Q: What does DFT (r2SCAN) give for VMnNi2 [I4/mmm]?
A: The bulk modulus is 170 GPa.

Task: estimate the r2SCAN+U result for SrV4O10 [Cm, no. 8].
Answer: bulk modulus 99 GPa

Q: What does DFT (r2SCAN) give for Pd2InGa2 [P-3m1, no. 164]?
A: The bulk modulus is 107 GPa.

Q: What does DFT (r2SCAN) give for SrBi2O6 [P6_3/mcm, no. 193]?
A: The bulk modulus is 84 GPa.

Q: What does DFT (r2SCAN) give for MgTiPt2 [P4/mmm, no. 123]?
A: The bulk modulus is 162 GPa.

Q: What does DFT (r2SCAN) give for Sr3Pt8Ga [R3m]?
A: The bulk modulus is 119 GPa.

Task: estimate the r2SCAN+rVV10 result for BaAgP [P-6m2, no. 187].
Answer: bulk modulus 59 GPa

Task: estimate the DFT (r2SCAN) result for Nb2Ni3Ga [P6_3/mmc, no. 194].
Answer: bulk modulus 201 GPa

Task: estimate the DFT (r2SCAN) result for Dy3Mn3Ga2Si [P-62m].
Answer: bulk modulus 78 GPa

Q: What does DFT (r2SCAN) give for ZnHf4N2S [P-6m2, no. 187]?
A: The bulk modulus is 173 GPa.

Q: What does DFT (r2SCAN) give for Sr3B6O11F2 [P2_1, no. 4]?
A: The bulk modulus is 92 GPa.

Q: What does DFT (r2SCAN) give for scottyite (BaCu2Si2O7)?
A: The bulk modulus is 94 GPa.

Q: What does DFT (r2SCAN) give for Rb2Cr3As3 [Amm2, no. 38]?
A: The bulk modulus is 31 GPa.

Task: estimate the DFT (r2SCAN) result for Ca2Rh12Ge7 [P-6, no. 174].
Answer: bulk modulus 176 GPa

Task: estimate the DFT (r2SCAN) result for Nb2W4Mo3 [P-3m1, no. 164].
Answer: bulk modulus 270 GPa

Q: What does DFT (r2SCAN) give for Ag5Zn8 [I-43m]?
A: The bulk modulus is 103 GPa.

Q: What does DFT (r2SCAN) give for Ag2PdO2 [Immm, no. 71]?
A: The bulk modulus is 106 GPa.

Task: estimate the DFT (r2SCAN) result for MnZn6 [R-3m, no. 166].
Answer: bulk modulus 86 GPa

Task: estimate the DFT (r2SCAN) result for YPdPtAu [Pmmm, no. 47].
Answer: bulk modulus 151 GPa

Task: estimate the r2SCAN+U result for FeAl2(PO4)3 [P1, no. 1].
Answer: bulk modulus 11 GPa

Task: estimate the DFT (r2SCAN) result for Sr2CaSbO6 [P21/c].
Answer: bulk modulus 114 GPa

Q: What does DFT (r2SCAN) give for LaScCu2Ge2 [P-3m1, no. 164]?
A: The bulk modulus is 96 GPa.

Q: What does DFT (r2SCAN) give for BaZn3As3 [Pm-3n, no. 223]?
A: The bulk modulus is 59 GPa.

Q: What does DFT (r2SCAN) give for Sc3AgAl3Ge2 [P-62m]?
A: The bulk modulus is 98 GPa.

Q: What does r2SCAN+rVV10 give for Tb6RhBr10 [P-1]?
A: The bulk modulus is 22 GPa.

Task: estimate the DFT (r2SCAN) result for HfCoGa2 [I4mm, no. 107].
Answer: bulk modulus 155 GPa

Q: What does DFT (r2SCAN) give for half-Heusler YAuSn [F-43m, no. 216]?
A: The bulk modulus is 89 GPa.

Task: estimate the DFT (r2SCAN) result for CoGaGe2 [Cmcm].
Answer: bulk modulus 117 GPa

Q: What does DFT (r2SCAN) give for MgGaSn [I4mm, no. 107]?
A: The bulk modulus is 51 GPa.

Task: estimate the DFT (r2SCAN) result for K2Y4Cu4Se9 [C2/m, no. 12].
Answer: bulk modulus 50 GPa

Task: estimate the r2SCAN+rVV10 result for VTe3 [P2_1/c, no. 14].
Answer: bulk modulus 31 GPa

Task: estimate the DFT (r2SCAN) result for Ca2HfZrO6 [P2_1/c, no. 14].
Answer: bulk modulus 167 GPa